NbMo (Pm-3m)
functional: r²SCAN
plasma frequency: 8.41 eV
root-mean-square Fermi velocity: 9.02 ×10⁵ m/s
ρ_0λ product: 6.48 ×10⁻¹⁶ Ω m²

Sr2MgAu2 (C2/m)
functional: r²SCAN
plasma frequency: 3.25 eV
root-mean-square Fermi velocity: 4.78 ×10⁵ m/s
ρ_0λ product: 24.9 ×10⁻¹⁶ Ω m²
lowest plasma frequency ω_p: 3.08 eV
maximum plasma frequency: 3.43 eV
ρ × λ (best axis): 22.6 ×10⁻¹⁶ Ω m²

Zr2RhGe (Pmc21)
functional: r²SCAN
plasma frequency: 2.61 eV
root-mean-square Fermi velocity: 2.35 ×10⁵ m/s
ρ_0λ product: 20.2 ×10⁻¹⁶ Ω m²
lowest plasma frequency ω_p: 1.90 eV
maximum plasma frequency: 3.11 eV
ρ × λ (best axis): 15.5 ×10⁻¹⁶ Ω m²

TaMnPd14 (P4/mmm)
functional: r²SCAN
plasma frequency: 4.06 eV
root-mean-square Fermi velocity: 3.38 ×10⁵ m/s
ρ_0λ product: 12.7 ×10⁻¹⁶ Ω m²
lowest plasma frequency ω_p: 3.70 eV
maximum plasma frequency: 4.23 eV
ρ × λ (best axis): 12.0 ×10⁻¹⁶ Ω m²